DFT results

amorphous multicomponent oxide with In, Ga and Zn cations in a mole ratio of 3:1:1, O vacancy (charge +1; the missing O was bonded to 4 In; nearest metals In at 2.1 Å, In at 2.2 Å, In at 2.6 Å, In at 2.6 Å and In at 3.7 Å)
functional: r2SCAN
remark: not checked against measurements; a learned potential made the glass; the structure isn't a minimum in HSE06; it may ionize in a larger cell; this form is never the stable one in HSE06
standard deviation σ of the entire In, Ga and H hyperfine pattern in ESR: 261.3 mT
residual In, Ga and H hyperfine-induced ESR width without the dominant nucleus (SD of the full spectrum about its centre): 89.1 mT
normalized participation ratio of the spin density (~170-atom cell): 0.080

non-crystalline InGaZnO₄, O vacancy holding two H (charge +1; as two H on metals; the missing O was bonded to 2 In, 1 Ga and 1 Zn; nearest metals In at 2.1 Å, Zn at 2.2 Å, Ga at 2.3 Å, In at 2.7 Å and Zn at 3.1 Å)
functional: LAK on r2SCAN geometries
remark: not checked against measurements; a learned potential made the glass; the structure isn't a minimum in HSE06; this form is never the stable one in HSE06
standard deviation σ of the entire In, Ga and H hyperfine pattern in ESR: 22.0 mT
residual In, Ga and H hyperfine-induced ESR width without the dominant nucleus (SD of the full spectrum about its centre): 15.9 mT
normalized participation ratio of the spin density (~170-atom cell): 0.039

amorphous oxide of In and Ga in the atomic ratio 1:1, O vacancy (charge +1; the missing O was bonded to 1 In and 2 Ga; nearest metals Ga at 1.7 Å, Ga at 2.0 Å, In at 2.3 Å, In at 3.5 Å and In at 3.5 Å)
functional: HSE06 on r2SCAN geometries
remark: not checked against measurements; a learned potential made the glass; this form is never the stable one in HSE06
standard deviation σ of the entire In, Ga and H hyperfine pattern in ESR: 69.1 mT
residual In, Ga and H hyperfine-induced ESR width without the dominant nucleus (SD of the full spectrum about its centre): 35.1 mT
normalized participation ratio of the spin density (~180-atom cell): 0.040

amorphous Ga-Zn oxide (Ga:Zn = 5:1), O vacancy holding one H (charge 0; as H on metal; the missing O was bonded to 2 Ga and 2 Zn; nearest metals Zn at 1.8 Å, Ga at 1.9 Å, Zn at 2.2 Å, Ga at 2.3 Å and Ga at 3.2 Å)
functional: r2SCAN
remark: not checked against measurements; a learned potential made the glass; this form is never the stable one in HSE06
standard deviation σ of the entire In, Ga and H hyperfine pattern in ESR: 65.7 mT
residual In, Ga and H hyperfine-induced ESR width without the dominant nucleus (SD of the full spectrum about its centre): 16.8 mT
normalized participation ratio of the spin density (~170-atom cell): 0.042

amorphous multicomponent oxide with In, Ga and Zn cations in a mole ratio of 1:2:1, O vacancy (charge +1; the missing O was bonded to 1 In, 1 Ga and 1 Zn; nearest metals Ga at 1.9 Å, Zn at 2.3 Å, In at 2.5 Å, Ga at 3.2 Å and Zn at 3.2 Å)
functional: LAK on r2SCAN geometries
remark: not checked against measurements; a learned potential made the glass; this form is never the stable one in HSE06
standard deviation σ of the entire In, Ga and H hyperfine pattern in ESR: 86.5 mT
residual In, Ga and H hyperfine-induced ESR width without the dominant nucleus (SD of the full spectrum about its centre): 22.5 mT
normalized participation ratio of the spin density (~170-atom cell): 0.039

amorphous multicomponent oxide with In, Ga and Zn cations in a mole ratio of 1:3:6, O vacancy holding one H (charge 0; as H on metal; the missing O was bonded to 1 In, 1 Ga and 2 Zn; nearest metals Zn at 1.7 Å, Zn at 1.9 Å, Ga at 2.2 Å, In at 2.3 Å and Zn at 2.8 Å)
functional: LAK on r2SCAN geometries
remark: not checked against measurements; a learned potential made the glass; it may ionize in a larger cell; this form is never the stable one in HSE06
standard deviation σ of the entire In, Ga and H hyperfine pattern in ESR: 18.8 mT
residual In, Ga and H hyperfine-induced ESR width without the dominant nucleus (SD of the full spectrum about its centre): 10.4 mT
normalized participation ratio of the spin density (~150-atom cell): 0.070

amorphous multicomponent oxide with In, Ga and Zn cations in a mole ratio of 1:3:2, O vacancy holding one H (charge 0; as H on metal; the missing O was bonded to 1 In, 1 Ga and 1 Zn; nearest metals Zn at 1.9 Å, In at 2.2 Å, Ga at 2.9 Å, Zn at 3.3 Å and Zn at 3.7 Å)
functional: r2SCAN
remark: not checked against measurements; a learned potential made the glass; this form is never the stable one in HSE06
standard deviation σ of the entire In, Ga and H hyperfine pattern in ESR: 277.5 mT
residual In, Ga and H hyperfine-induced ESR width without the dominant nucleus (SD of the full spectrum about its centre): 21.5 mT
normalized participation ratio of the spin density (~170-atom cell): 0.054

amorphous oxide of In and Ga in the atomic ratio 1:5, O vacancy (charge +1; the missing O was bonded to 1 In and 2 Ga; nearest metals In at 2.0 Å, Ga at 2.0 Å, Ga at 3.1 Å, Ga at 3.1 Å and Ga at 3.5 Å)
functional: HSE06 on r2SCAN geometries
remark: not checked against measurements; a learned potential made the glass; this form is never the stable one in HSE06
standard deviation σ of the entire In, Ga and H hyperfine pattern in ESR: 335.6 mT
residual In, Ga and H hyperfine-induced ESR width without the dominant nucleus (SD of the full spectrum about its centre): 41.1 mT
normalized participation ratio of the spin density (~180-atom cell): 0.040

amorphous oxide of Ga and Zn in the atomic ratio 1:2, O vacancy (charge +1; the missing O was bonded to 2 Ga and 2 Zn; nearest metals Ga at 1.7 Å, Zn at 2.4 Å, Zn at 2.7 Å, Ga at 2.9 Å and Zn at 3.3 Å)
functional: r2SCAN
remark: not checked against measurements; a learned potential made the glass; it may ionize in a larger cell; this form is never the stable one in HSE06
standard deviation σ of the entire In, Ga and H hyperfine pattern in ESR: 143.0 mT
residual In, Ga and H hyperfine-induced ESR width without the dominant nucleus (SD of the full spectrum about its centre): 1.6 mT
normalized participation ratio of the spin density (~160-atom cell): 0.026

amorphous multicomponent oxide with In, Ga and Zn cations in a mole ratio of 1:1:2, interstitial H (charge 0; with a neutral H atom or a hole on O)
functional: HSE06 on r2SCAN geometries
remark: not checked against measurements; a learned potential made the glass; such forms are almost never the stable ones; some sites aren't minima in HSE06; most sites ionize in HSE06
σ of the entire EPR pattern (In, Ga and H hfs), avg. of 10 sites: 19.8 mT
rms width of the whole ESR spectrum from In, Ga and H hyperfine splittings (smallest of 10 sites): 13.8 mT
square root of the second central moment of the full In, Ga and H EPR hyperfine pattern, maximum over 10 sites: 32.7 mT
1σ spread among 10 sites in the standard deviation of the whole electron spin resonance pattern due to indium, gallium and hydrogen hyperfine splittings: 5.4 mT

amorphous multicomponent oxide with In, Ga and Zn cations in a mole ratio of 1:4:1, O vacancy (charge +1; the missing O was bonded to 1 In, 2 Ga and 1 Zn; nearest metals Ga at 1.7 Å, Zn at 2.0 Å, Ga at 2.3 Å, In at 2.4 Å and Ga at 3.5 Å)
functional: r2SCAN
remark: not checked against measurements; a learned potential made the glass; this form is never the stable one in HSE06
standard deviation σ of the entire In, Ga and H hyperfine pattern in ESR: 69.5 mT
residual In, Ga and H hyperfine-induced ESR width without the dominant nucleus (SD of the full spectrum about its centre): 5.3 mT
normalized participation ratio of the spin density (~170-atom cell): 0.039

amorphous In-Ga-Zn oxide (In:Ga:Zn = 5:1:3), interstitial H (charge 0; as H on metal; nearest metals Zn at 1.7 Å, In at 2.7 Å, In at 2.9 Å, Zn at 2.9 Å and In at 3.5 Å)
functional: LAK on r2SCAN geometries
remark: not checked against measurements; a learned potential made the glass; the structure isn't a minimum in HSE06; this form is never the stable one in HSE06
standard deviation σ of the entire In, Ga and H hyperfine pattern in ESR: 20.4 mT
residual In, Ga and H hyperfine-induced ESR width without the dominant nucleus (SD of the full spectrum about its centre): 10.1 mT
normalized participation ratio of the spin density (~170-atom cell): 0.034

amorphous In-Zn oxide (In:Zn = 1:2), interstitial H (charge 0; as H on metal; nearest metals Zn at 1.7 Å, In at 2.1 Å, In at 2.5 Å, Zn at 2.9 Å and Zn at 3.0 Å)
functional: HSE06 on r2SCAN geometries
remark: not checked against measurements; a learned potential made the glass; the structure isn't a minimum in HSE06; this form is never the stable one in HSE06
standard deviation σ of the entire In, Ga and H hyperfine pattern in ESR: 25.2 mT
residual In, Ga and H hyperfine-induced ESR width without the dominant nucleus (SD of the full spectrum about its centre): 16.7 mT
normalized participation ratio of the spin density (~160-atom cell): 0.044

amorphous oxide of In and Zn in the atomic ratio 1:1, interstitial H (charge 0; as H on metal; nearest metals Zn at 1.7 Å, In at 2.1 Å, Zn at 2.4 Å, Zn at 2.9 Å and In at 3.0 Å)
functional: HSE06 on r2SCAN geometries
remark: not checked against measurements; a learned potential made the glass; the structure isn't a minimum in HSE06; this form is never the stable one in HSE06
standard deviation σ of the entire In, Ga and H hyperfine pattern in ESR: 29.7 mT
residual In, Ga and H hyperfine-induced ESR width without the dominant nucleus (SD of the full spectrum about its centre): 16.6 mT
normalized participation ratio of the spin density (~160-atom cell): 0.042

amorphous In-Ga-Zn oxide (In:Ga:Zn = 2:1:1), O vacancy (charge +1; the missing O was bonded to 1 In, 2 Ga and 1 Zn; nearest metals Ga at 1.8 Å, Ga at 1.9 Å, In at 2.2 Å, Zn at 2.2 Å and In at 3.7 Å)
functional: LAK on r2SCAN geometries
remark: not checked against measurements; a learned potential made the glass; this form is never the stable one in HSE06
standard deviation σ of the entire In, Ga and H hyperfine pattern in ESR: 69.3 mT
residual In, Ga and H hyperfine-induced ESR width without the dominant nucleus (SD of the full spectrum about its centre): 29.4 mT
normalized participation ratio of the spin density (~170-atom cell): 0.087

amorphous multicomponent oxide with In, Ga and Zn cations in a mole ratio of 3:1:2, O vacancy (charge +1; the missing O was bonded to 1 In, 2 Ga and 1 Zn; nearest metals In at 1.8 Å, Ga at 2.1 Å, Zn at 2.1 Å, Ga at 2.2 Å and In at 3.8 Å)
functional: LAK on r2SCAN geometries
remark: not checked against measurements; a learned potential made the glass; it may ionize in a larger cell; this form is never the stable one in HSE06
standard deviation σ of the entire In, Ga and H hyperfine pattern in ESR: 609.4 mT
residual In, Ga and H hyperfine-induced ESR width without the dominant nucleus (SD of the full spectrum about its centre): 22.1 mT
normalized participation ratio of the spin density (~170-atom cell): 0.035

amorphous multicomponent oxide with In, Ga and Zn cations in a mole ratio of 2:1:2, O vacancy (charge +1; the missing O was bonded to 2 In and 1 Ga; nearest metals In at 1.7 Å, In at 2.1 Å, Ga at 2.1 Å, Ga at 3.2 Å and Zn at 3.4 Å)
functional: LAK on r2SCAN geometries
remark: not checked against measurements; a learned potential made the glass; it may ionize in a larger cell; this form is never the stable one in HSE06
standard deviation σ of the entire In, Ga and H hyperfine pattern in ESR: 267.2 mT
residual In, Ga and H hyperfine-induced ESR width without the dominant nucleus (SD of the full spectrum about its centre): 77.7 mT
normalized participation ratio of the spin density (~160-atom cell): 0.060

amorphous In-Ga-Zn oxide (In:Ga:Zn = 4:2:3), O vacancy (charge +1; the missing O was bonded to 1 In, 1 Ga and 2 Zn; nearest metals Ga at 1.9 Å, Zn at 2.2 Å, Zn at 2.2 Å, In at 2.9 Å and Ga at 3.2 Å)
functional: LAK on r2SCAN geometries
remark: not checked against measurements; a learned potential made the glass; this form is never the stable one in HSE06
standard deviation σ of the entire In, Ga and H hyperfine pattern in ESR: 52.7 mT
residual In, Ga and H hyperfine-induced ESR width without the dominant nucleus (SD of the full spectrum about its centre): 7.8 mT
normalized participation ratio of the spin density (~170-atom cell): 0.054

amorphous oxide of Ga and Zn in the atomic ratio 1:5, O vacancy (charge +1; the missing O was bonded to 1 Ga and 2 Zn; nearest metals Ga at 1.8 Å, Zn at 2.0 Å, Zn at 2.7 Å, Zn at 2.8 Å and Zn at 2.8 Å)
functional: LAK on r2SCAN geometries
remark: not checked against measurements; a learned potential made the glass; this form is never the stable one in HSE06
standard deviation σ of the entire In, Ga and H hyperfine pattern in ESR: 75.7 mT
residual In, Ga and H hyperfine-induced ESR width without the dominant nucleus (SD of the full spectrum about its centre): 1.0 mT
normalized participation ratio of the spin density (~150-atom cell): 0.045

amorphous In-Zn oxide (In:Zn = 1:5), O vacancy (charge +1; the missing O was bonded to 1 In and 4 Zn; nearest metals Zn at 2.0 Å, Zn at 2.0 Å, Zn at 2.0 Å, In at 2.5 Å and Zn at 2.7 Å)
functional: HSE06 on r2SCAN geometries
remark: not checked against measurements; a learned potential made the glass; it may ionize in a larger cell; this form is never the stable one in HSE06
standard deviation σ of the entire In, Ga and H hyperfine pattern in ESR: 13.7 mT
residual In, Ga and H hyperfine-induced ESR width without the dominant nucleus (SD of the full spectrum about its centre): 7.8 mT
normalized participation ratio of the spin density (~150-atom cell): 0.087

amorphous oxide of In and Zn in the atomic ratio 1:3, O vacancy (charge +1; the missing O was bonded to 1 In and 3 Zn; nearest metals Zn at 1.9 Å, Zn at 2.0 Å, Zn at 2.1 Å, In at 2.2 Å and Zn at 3.1 Å)
functional: r2SCAN
remark: not checked against measurements; a learned potential made the glass; it may ionize in a larger cell; this form is never the stable one in HSE06
standard deviation σ of the entire In, Ga and H hyperfine pattern in ESR: 31.1 mT
residual In, Ga and H hyperfine-induced ESR width without the dominant nucleus (SD of the full spectrum about its centre): 4.2 mT
normalized participation ratio of the spin density (~150-atom cell): 0.091

amorphous In-Ga-Zn oxide (In:Ga:Zn = 5:1:6), O vacancy (charge +1; the missing O was bonded to 1 In, 1 Ga and 2 Zn; nearest metals Ga at 1.7 Å, Zn at 1.8 Å, Zn at 2.0 Å, In at 2.6 Å and Zn at 3.3 Å)
functional: LAK on r2SCAN geometries
remark: not checked against measurements; a learned potential made the glass; this form is never the stable one in HSE06
standard deviation σ of the entire In, Ga and H hyperfine pattern in ESR: 24.3 mT
residual In, Ga and H hyperfine-induced ESR width without the dominant nucleus (SD of the full spectrum about its centre): 6.8 mT
normalized participation ratio of the spin density (~160-atom cell): 0.082

amorphous oxide of Ga and Zn in the atomic ratio 2:1, O vacancy (charge +1; the missing O was bonded to 2 Ga and 1 Zn; nearest metals Ga at 1.7 Å, Ga at 1.8 Å, Zn at 2.2 Å, Zn at 3.0 Å and Ga at 3.0 Å)
functional: HSE06 on r2SCAN geometries
remark: not checked against measurements; a learned potential made the glass; this form is never the stable one in HSE06
standard deviation σ of the entire In, Ga and H hyperfine pattern in ESR: 61.0 mT
residual In, Ga and H hyperfine-induced ESR width without the dominant nucleus (SD of the full spectrum about its centre): 15.8 mT
normalized participation ratio of the spin density (~170-atom cell): 0.043

amorphous multicomponent oxide with In, Ga and Zn cations in a mole ratio of 2:1:3, interstitial H (charge 0; with a neutral H atom or a hole on O)
functional: r2SCAN
remark: not checked against measurements; a learned potential made the glass; such forms are almost never the stable ones; most sites ionize in HSE06
σ of the entire EPR pattern (In, Ga and H hfs), avg. of 4 sites: 13.9 mT
rms width of the whole ESR spectrum from In, Ga and H hyperfine splittings (smallest of 4 sites): 8.4 mT
square root of the second central moment of the full In, Ga and H EPR hyperfine pattern, maximum over 4 sites: 18.2 mT
1σ spread among 4 sites in the standard deviation of the whole electron spin resonance pattern due to indium, gallium and hydrogen hyperfine splittings: 4.5 mT